DFT results

reaction Al(CH3O)* → Al* + CH3O* on Al-terminated Al3Ta(110) / rev-vdW-DF2 / Al-O distance in the transition state (breaking bond): 2.63 Å / magnitude of the transition state's imaginary frequency (rigid slab): 112 cm-1 / net Bader charge on the adsorbate in the transition state: -0.67 e / zero-point correction to the forward barrier: -0.04 eV